DFT results

monoclinic HfO2 (P21/c), C on O's site next to Ca on Hf's site, charge 0, spin 1, on the O site with 3 Hf at a mean 2.08 Å, about C1 symmetry, nucleus: O with 3 Hf at 2.13 to 2.19 Å and 1 Ca at 2.36 Å, 2.79 Å from the atom with the most spin
functional: HSE
principal ¹⁷O hyperfine value (smallest in size): -4.52 MHz
principal ¹⁷O hyperfine value (middle in size): -5.08 MHz
principal ¹⁷O hyperfine value (largest in size): -10.9 MHz
core-polarization part of the isotropic ¹⁷O hyperfine coupling: 1.59 MHz